Simulation summary

compound & functional & self-trapping energy [eV] & hopping barrier [eV] & optical depth [eV] \\
\hline
a hole in MgO at strains of +2% and −1% & PBEsol+U & 0.362 & 0.417 & 1.98 \\